DFT results

r2SCAN-D4/SMD//B3LYP-D4 run on the aqueous oxidation of the Ge-H bond of Ge(GeH3)3-H (a cluster model of germanium) by H2O2, 3 further explicit waters, etchant at 1 mol/L, one-step oxidation (remark: this method missed its lab check; B3LYP-D4 and ωB97M-V disagree, so the saddle may be misplaced; ωB97M-V's barriers for Ge and SiGe are far above those from measured etch rates) finished: activation free energy at 25 °C (largest rise from the reactants or any earlier minimum) = 79.2 kJ mol⁻¹, log10 of the per-bond transition state theory rate in s⁻¹ at 25 °C in 1 M etchant = -1.1
PBE0-D3(BJ)/SMD//B3LYP-D4 run on Ge(SiH3)2(OH)-H + HF2⁻ (aqueous Ge-H cleavage, SiGe cluster model), 3 further explicit waters, etchant at 1 mol/L, an alternative to the lowest path found, associative path (remark: this method missed its lab check; rough, as a constrained structure stands in for a saddle; ωB97M-V's barriers for Ge and SiGe are far above those from measured etch rates) finished: activation free energy at 25 °C (largest rise from the reactants or any earlier minimum) = 111.5 kJ mol⁻¹